m-Hf0.5Zr0.5O2 (-111) slab in vacuum (P21/c, 6 cation layers), Hf and Zr in alternate planes, bare, doped with 1 Si for Hf per 44 Å² cell, dopants in the second cation layer | r²SCAN+rVV10 (remark: not checked against measurements) | effective coordination number averaged over Si sites: 3.9 | average bond length d_avg at the Si site: 1.670 Å | average Bader charge of Si: 3.19 e | mean per-bond change in bond vector at large distances from the dopants: 0.04 Å